First-principles data

DFT-r2SCAN predicts that Cl at an interstitial site ($\mathrm{Cl_{i}}$) in tetragonal BaTiO$_3$ (remark: the perfect host is probably unstable at 0 K; the guest may have taken a host atom's site) has a Bader charge of the Cl atom in charge state +1 of -0.69 e and a Bader charge of the Cl atom in charge state -1 of -0.71 e.

r2SCAN+rVV10 predicts that a Cl substitutional on S ($\mathrm{Cl_{S}}$) in 1T-HfS$_2$ has a Bader charge of the Cl atom in charge state +1 of -0.71 e.

r2SCAN+rVV10 predicts that Cl on Sb's site in zinc-blende InSb (space group F-43m) has a Bader charge of the Cl atom in charge state +2 of -0.70 e.

DFT-r2SCAN gives Cl at an interstitial site ($\mathrm{Cl_{i}}$) in AlAs a Bader charge of the Cl atom in charge state +1 of -0.77 e and a Bader charge of the Cl atom in charge state -1 of -1.05 e.

DFT-r2SCAN gives Cl at an interstitial site ($\mathrm{Cl_{i}}$) in 4H-SiC (space group P6$_3$mc) a Bader charge of the Cl atom in charge state +1 of -0.60 e, a Bader charge of the Cl atom in charge state 0 of -0.65 e and a Bader charge of the Cl atom in charge state -1 of -0.62 e.

DFT-r2SCAN predicts that Cl at an interstitial site ($\mathrm{Cl_{i}}$) in alpha-Ga$_2$O$_3$ (space group R-3c) (remark: the guest may have taken a host atom's site) has a Bader charge of the Cl atom in charge state -1 of -0.65 e.

DFT-r2SCAN gives a Cl substitutional on O ($\mathrm{Cl_{O}}$) in paratellurite (TeO$_2$) a Bader charge of the Cl atom in charge state +1 of -0.55 e and a Bader charge of the Cl atom in charge state -1 of -0.61 e.